RhNi2Mn3As3 (Amm2) by DFT-r2SCAN => mean atoms-in-molecules (AIM) basin volume for Mn 11.2 Å3, mean atoms-in-molecules (AIM) basin volume for Ni 11.9 Å3, mean atoms-in-molecules (AIM) basin volume for Rh 16.6 Å3, mean atoms-in-molecules (AIM) basin volume for As 17.6 Å3